Simulation summary

[r2SCAN] W5B4C3 [P-6m2], (10-11) face: surface energy = 3.8 J/m2
[r2SCAN] disodium disilicate (Na2Si2O5) [I41]: formation energy = -2.7 eV/atom [experiment: Na2Si2O5 (phase not stated): formation enthalpy = -2398 kJ/mol (298 K)]
[HSE06] Na16In4SiTe12 [I23]: formation energy = -0.8 eV/atom
[r2SCAN+rVV10] thallium indium selenide (TlInSe2) [R-3m]: bulk modulus = 49 GPa
[r2SCAN] Li2CuVS4 [I-42m]: volume = 19 Å³/atom
[Boltzmann equation in PET-MAD, on a structure that the potential relaxed and DFT didn't] CoGaO3 [C2/m], temperature: 300: share of the lattice thermal conductivity that is tunnelling between modes at 300 K by the Boltzmann equation in a learned potential = 0.39 %, share of the heat-carrying phonons' scattering that is by four-phonon collisions at 300 K by the Boltzmann equation in a learned potential = 4.3 %, free path beyond which half of the heat is carried at 300 K by the Boltzmann equation in a learned potential = 109.2 nm, lattice thermal conductivity along a at 300 K by the Boltzmann equation in a learned potential = 26.27 W/(m K), lattice thermal conductivity along b at 300 K by the Boltzmann equation in a learned potential = 65.76 W/(m K), lattice thermal conductivity along c at 300 K by the Boltzmann equation in a learned potential = 31.61 W/(m K)
[r2SCAN+rVV10] Li2HgSiTe4 [I-42m], temperature: 300: lattice thermal conductivity along c at 300 K by the Boltzmann equation in r2SCAN = 1.08 W/(m K)
[r2SCAN] LaY2Si6N11 [P4bm]: calculated least direct gap = 3.63 eV
[GW (G₀W₀@r2SCAN)] ferroelectric orthorhombic zirconium(IV) oxide, start: r²SCAN: calculated band gap = 5.8 eV [experiment: ZrO2 (phase not stated): band gap = 5.8 eV (indirect)]
[derived from Boltzmann transport at a constant relaxation time (r2SCAN's bands fitted to HSE06's, with spin-orbit coupling), and from Boltzmann transport with scattering in proportion to the density of states (r2SCAN's bands fitted to HSE06's, with spin-orbit coupling)] Mg3PbO [Pm-3m], temperature: 300, bands: hse06: Seebeck coefficient without doping at 300 K on which both models agree = 0.0 μV/K
[HSE06] Co3IrO6 [R3]: calculated band gap = 2.0 eV
[r2SCAN] D03 TaW3: shear modulus = 128 GPa, Young's modulus = 335 GPa
[r2SCAN] Cs5SiBiAs2 [Pnma], (102) face: surface energy = 0.2 J/m2
[r2SCAN] Mg2RhSi2 [C2/m], (31-1) surface: surface energy = 1.2 J/m2
[Boltzmann equation in PET-MAD, on a structure that the potential relaxed and DFT didn't] LiAgSiP2 [I212121], temperature: 300: mean lattice thermal conductivity at 300 K by the Boltzmann equation in a learned potential = 1.92 W/(m K), lattice thermal conductivity in its best direction at 300 K by the Boltzmann equation in a learned potential = 2.33 W/(m K), lattice thermal conductivity in its worst direction at 300 K by the Boltzmann equation in a learned potential = 1.66 W/(m K), ratio of the best direction's lattice thermal conductivity to the worst's at 300 K by the Boltzmann equation in a learned potential = 1.41, mean lattice thermal conductivity with one isotope of each element at 300 K by the Boltzmann equation in a learned potential = 1.95 W/(m K), mean width of the phonons, as a share of their frequency, at 300 K by the Boltzmann equation in a learned potential = 3.50 %
[r2SCAN+rVV10] BaGa2Te4 [P4/nbm]: density = 5.38 g/cm³, energy above competing phases = -48 meV/atom, cohesive energy = 3.55 eV/atom
[r2SCAN+D4] LiB [R-3m], (0001) surface: work function = 2.2 eV
[r2SCAN+rVV10] Mg2In2SeS4 [P-3m1]: density = 3.91 g/cm³, energy above competing phases = 55 meV/atom, cohesive energy = 3.78 eV/atom
[DD-r2SCANH with spin-orbit coupling] CuIn3Se5 [P1]: excess of the least direct gap over the band gap by DD-r2SCANH = 0.00 eV
[r2SCAN] Al17P6 [P-4m2]: bulk modulus = 86 GPa
[r2SCAN+rVV10] ordered In0.25Ga0.75Sb [P-43m]: shear modulus = 30 GPa, Young's modulus = 77 GPa
[r2SCAN+U] LaCuO3 [Ibca]: formation energy = -2.2 eV/atom
[r2SCAN+rVV10] SnAs2 [Pbam], temperature: 300: lattice thermal conductivity in its best direction at 300 K by the Boltzmann equation in r2SCAN = 16.68 W/(m K), mean lattice thermal conductivity with one isotope of each element at 300 K by the Boltzmann equation in r2SCAN = 7.07 W/(m K), share of the heat-carrying phonons' scattering that is by four-phonon collisions at 300 K by the Boltzmann equation in r2SCAN = 8.5 %, free path beyond which half of the heat is carried at 300 K by the Boltzmann equation in r2SCAN = 49.5 nm, lattice thermal conductivity along a at 300 K by the Boltzmann equation in r2SCAN = 1.20 W/(m K), lattice thermal conductivity along b at 300 K by the Boltzmann equation in r2SCAN = 2.56 W/(m K)
[r2SCAN] cinnabar mercury(II) telluride, (10-10) face: ionization potential = 5.2 eV [experiment: HgTe (F-43m): ionisation energy = 5.5 eV (photoelectric threshold)]